Computed values

HSE06 gives an In vacancy near the interface of pseudomorphic In0.5Ga0.5As on InP(001) (5.1 Å into the In0.5Ga0.5As from interface 1, at a site bonded to 4 As) (remark: one site in one model; one charge is only metastable; the defect moves or rebonds away from this site; not converged with the cell's size; this method missed its lab check) a vertical CTL from q = +1 to q = 0 with respect to the In0.5Ga0.5As VBM of 1.08 eV, a reorganization energy in the final charge state, q = +1 → 0 of 0.27 eV, a vertical CTL from q = 0 to q = +1 with respect to the In0.5Ga0.5As VBM of 0.32 eV, a reorganization energy in the final charge state, q = 0 → +1 of 0.49 eV and a ΔQ (+1/0) of 8.1 amu^½ Å.

HSE06 gives a missing In atom near the interface of Al2O3 on In0.5Ga0.5As(001) terminated by cations (0.3 Å into the In0.5Ga0.5As from interface 2, the lower cation-terminated (001) face of In0.5Ga0.5As against Al2O3, at a site bonded to 2 As + 3 O) (remark: one site in one model; one charge is only metastable; includes a wider rearrangement of the stack; not converged with the cell's size; this method missed its lab check) a vertical CTL from q = 0 to q = -1 with respect to the In0.5Ga0.5As VBM of 0.33 eV, a reorganization energy in the final charge state, q = 0 → -1 of 0.47 eV and a ΔQ (0/-1) of 5.1 amu^½ Å.